DFT results

## electron-attachment-induced cleavage of vapor-phase InF(OH)2 into neutral In(OH)2 and the atomic fluorine anion
B2GP-PLYP-D3(BJ)//ωB97X-D3(BJ) results
remark: not checked against measurements
thermochemical threshold at 0 K: 1.18 eV

## electron-attachment-induced cleavage of vapor-phase WClBr3 into neutral WClBr2 and the atomic bromine anion
ωB97M-V//ωB97X-D3(BJ) results
remark: not checked against measurements
thermochemical threshold at 0 K: -0.10 eV

## the gas-phase dissociative ionization e⁻ + Sn(OMe) → Sn + OCH3⁺ (rearranged) + 2 e⁻
r2SCAN-D4//ωB97X-D3(BJ) results
remark: not checked against measurements; an atom's spin-orbit lowering may be too small
thermochemical threshold at 0 K: 10.49 eV

## electron-attachment-induced cleavage of vapor-phase IrO2Br2 into neutral IrOBr2 and the atomic oxygen anion
PBE0-D3(BJ)//ωB97X-D3(BJ) results
remark: not checked against measurements
thermochemical threshold at 0 K: 1.83 eV

## gas-phase dissociative electron attachment e⁻ + HfCl4(NCMe) → HfCl4⁻ + MeCN, NCMe: acetonitrile
r2SCAN-D4//ωB97X-D3(BJ) results
remark: not checked against measurements
thermochemical threshold at 0 K: -0.39 eV

## the gas-phase ion-pair formation e⁻ + Mo(iPrCp) → Mo⁺ + iPrCp⁻ + e⁻
PBE0-D3(BJ)//ωB97X-D3(BJ) results
remark: not checked against measurements
thermochemical threshold at 0 K: 7.68 eV

## Br-loss channel forming PtO⁻ in DEA to gaseous PtOBr
CCSD(T)//ωB97X-D3(BJ) results
remark: not checked against measurements; some of this molecule's thresholds have a large triples correction; a ground state's spin is unsure
thermochemical threshold at 0 K: 0.59 eV

## electron-attachment-induced cleavage of vapor-phase ClF5 into neutral ClF4 and the atomic fluorine anion
ωB97M-V//ωB97X-D3(BJ) results
remark: not checked against measurements
thermochemical threshold at 0 K: -1.56 eV

## gas-phase EI fragmentation pathway HCS + e⁻ → CH + S⁺ + 2e⁻
CCSD(T)//ωB97X-D3(BJ) results
remark: not checked against measurements
thermochemical threshold at 0 K: 16.18 eV

## ion-pair dissociation of gaseous Sn(CF3) into Sn⁺ and CF3⁻ by electron impact
PBE0-D3(BJ)//ωB97X-D3(BJ) results
remark: not checked against measurements
thermochemical threshold at 0 K: 7.85 eV

## the gas-phase ion-pair formation e⁻ + AcOH → CH3CO⁺ + OH⁻ + e⁻, parent molecule: acetic acid
r2SCAN-D4//ωB97X-D3(BJ) results
remark: not checked against measurements
thermochemical threshold at 0 K: 9.98 eV

## gas-phase dissociative electron attachment e⁻ + NbO(OMe) → NbO + OCH3⁻
CCSD(T)//ωB97X-D3(BJ) results
remark: not checked against measurements; some of this molecule's thresholds have a large triples correction
thermochemical threshold at 0 K: 2.69 eV

## gas-phase dissociative ionization e⁻ + RuMeF2 → RuF2⁺ + CH3 + 2 e⁻
ωB97M-V//ωB97X-D3(BJ) results
remark: not checked against measurements
thermochemical threshold at 0 K: 12.27 eV

## the gas-phase ion-pair formation e⁻ + MoO2Cl(OMe) → MoOCl(OMe)⁺ + O⁻ + e⁻
CCSD(T)//ωB97X-D3(BJ) results
remark: not checked against measurements; some of this molecule's thresholds have a large triples correction
thermochemical threshold at 0 K: 13.17 eV

## SbCl⁺ formation from gas-phase SbFCl (e⁻ + SbFCl → SbCl⁺ + F + 2e⁻)
B2GP-PLYP-D3(BJ)//ωB97X-D3(BJ) results
remark: not checked against measurements
thermochemical threshold at 0 K: 12.67 eV

## the gas-phase ion-pair formation e⁻ + TiMeF2 → TiMeF⁺ + F⁻ + e⁻
r2SCAN-D4//ωB97X-D3(BJ) results
remark: not checked against measurements
thermochemical threshold at 0 K: 10.45 eV

## the gas-phase dissociative ionization e⁻ + SeCl(SMe) → Se(SMe) + Cl⁺ + 2 e⁻
ωB97M-V//ωB97X-D3(BJ) results
remark: not checked against measurements
thermochemical threshold at 0 K: 15.36 eV

## gas-phase dissociative ionization e⁻ + AlH(OMe)2 → Al(OMe)2⁺ + H + 2 e⁻
B2GP-PLYP-D3(BJ)//ωB97X-D3(BJ) results
remark: not checked against measurements
thermochemical threshold at 0 K: 10.34 eV

## the gas-phase dissociative ionization e⁻ + CBrI → CI + Br⁺ + 2 e⁻
r2SCAN-D4//ωB97X-D3(BJ) results
thermochemical threshold at 0 K: 14.61 eV

## gas-phase ion-pair formation e⁻ + Ru(cod)(CO)2 → Ru(CO)2⁻ + cod⁺ + e⁻, cod: 1,5-cyclooctadiene
B2GP-PLYP-D3(BJ)//ωB97X-D3(BJ) results
remark: not checked against measurements
thermochemical threshold at 0 K: 10.13 eV

## H⁻ + AlH(NiPr2)⁺ ion-pair channel of gas-phase AlH2(NiPr2) under electron impact
B2GP-PLYP-D3(BJ)//ωB97X-D3(BJ) results
remark: not checked against measurements
thermochemical threshold at 0 K: 8.89 eV

## gas-phase dissociative electron attachment e⁻ + GeMe3Et → GeMe2Et⁻ + CH3
ωB97M-V//ωB97X-D3(BJ) results
remark: not checked against measurements
thermochemical threshold at 0 K: 2.18 eV

## electron-attachment-induced cleavage of vapor-phase RhOF into neutral RhF and the atomic oxygen anion
r2SCAN-D4//ωB97X-D3(BJ) results
remark: not checked against measurements; an electronic state is unsure
thermochemical threshold at 0 K: 3.04 eV

## gas-phase dissociative electron attachment e⁻ + Si(OMe) → Si + OCH3⁻
PBE0-D3(BJ)//ωB97X-D3(BJ) results
remark: not checked against measurements
thermochemical threshold at 0 K: 3.00 eV